Computed values

Formula & Symmetry & Case & Method & Result & expt. \\
\hline
orthorhombic CoNi2CuAl4 & Pmmm & - & r²SCAN & a 2.846 angstrom; unit cell dimension b 5.717 angstrom; lattice parameter c 5.848 angstrom; D_calc 6.070 g/cm³; avg. NN distance r_NN 2.474 angstrom & - \\
trigonal ordered In0.5Ga0.5Sb0.75As0.25 & P3m1 & -3% biaxial strain parallel to (0001) & r²SCAN & a 4.265 angstrom; lattice parameter c 14.77 angstrom; D_calc 5.775 g/cm³; avg. NN distance r_NN 2.632 angstrom; shortest Sb–X distance (X in the first shell) 2.628 angstrom; longest Sb–X distance (X = first-shell neighbor) 2.819 angstrom & - \\
Si4GeSn3 & Pmm2 & -0.8% biaxial strain in the (010) plane & r²SCAN & a 4.136 angstrom; unit cell dimension b 8.284 angstrom; lattice parameter c 5.882 angstrom; D_calc 4.458 g/cm³; avg. NN distance r_NN 2.481 angstrom; shortest Si–X distance (X in the first shell) 2.421 angstrom & - \\
orthorhombic calcium peroxide & Immm & - & r²SCAN & a 4.008 angstrom; unit cell dimension b 4.185 angstrom; lattice parameter c 4.581 angstrom; D_calc 3.115 g/cm³; avg. NN distance r_NN 1.805 angstrom; shortest Ca–X distance (X in the first shell) 2.410 angstrom & CaO2 (I4/mmm): density = 3.23 g/cm³ \\
tetragonal MgZn2S3 & I-4m2 & under an applied pressure of 2 GPa & r²SCAN & a 3.834 angstrom; lattice parameter c 16.32 angstrom; D_calc 3.477 g/cm³; avg. NN distance r_NN 2.337 angstrom; shortest S–X distance (X in the first shell) 2.322 angstrom; longest S–X distance (X = first-shell neighbor) 2.405 angstrom & - \\
monoclinic InPbTe & C2/m & - & r2SCAN+rVV10 & a 7.846 angstrom; unit cell dimension b 4.502 angstrom; lattice parameter c 13.03 angstrom; D_calc 6.626 g/cm³; avg. NN distance r_NN 2.878 angstrom; mean Pb–neighbor distance (4 nearest neighbors) 2.886 angstrom & - \\
hexagonal LaIr & P63/mmc & - & r²SCAN & a 4.478 angstrom; lattice parameter c 5.780 angstrom; D_calc 10.96 g/cm³; avg. NN distance r_NN 2.926 angstrom & - \\
orthorhombic ZrSi2C3 & Imm2 & - & HSE & a 3.208 angstrom; unit cell dimension b 9.912 angstrom; lattice parameter c 4.556 angstrom; D_calc 4.206 g/cm³; avg. NN distance r_NN 1.927 angstrom; shortest C–X distance (X in the first shell) 1.877 angstrom & - \\